Simulation summary

Zr3Pt4Sb4 (space group I-42m) | DFT (r2SCAN) | Zr phonon band center: 191 cm^-1 | Pt phonon band center: 113 cm^-1 | Sb phonon band center: 141 cm^-1
A-site-ordered perovskite YMn3Al4O12 | r2SCAN+U | Y phonon band center: 158 cm^-1 | Mn phonon band center: 271 cm^-1 | Al phonon band center: 429 cm^-1 | O phonon band center: 495 cm^-1
Mg3CdTe4 (space group P-4m2) | DFT (r2SCAN) | dE_g/dT due to thermal expansion at 300 K: -0.11 meV/K | thermal-expansion term of the zero-point band-gap renormalisation: -19 meV | thermal expansion (TE) correction to the static-lattice bandgap at 300 K: -38 meV
Ba3Ge6O9N4 (space group P3), 600 K | DFT (r2SCAN) | lattice contribution to the thermal conductivity along a within one grain of size 100 nm: 1.1 W/m·K | κL along b in a single 100 nm grain: 1.1 W/m·K | c-axis lattice thermal conductivity of a single 100 nm grain: 0.75 W/m·K